K3Bi4Se8 in R-3m
functional: r²SCAN+rVV10
density ρ: 5.59 g/cm3
energy relative to the most stable decomposition products: 56 meV/atom
cohesive energy (E_coh): 3.07 eV per atom
DOS at the Fermi level: 0.62 per eV per atom

Ba2CeO4 (barium cerium oxide) in Cmce, orthorhombic
functional: r2SCAN meta-GGA
density ρ: 5.98 g/cm3
cohesive energy (E_coh): 6.02 eV per atom